Sc$_2$Ge$_5$ (Imma, #74)
functional: r2SCAN
formation energy per atom: -0.48 eV atom⁻¹

Au$_6$AlSi (P$\bar{1}$, #2)
functional: r2SCAN
ρ: 14.16 g cm⁻³
decomposition energy (negative if stable): 2 meV/atom
atomization energy per atom: 3.74 eV atom⁻¹
total density of states (TDOS) at E$_F$: 0.24 per eV per atom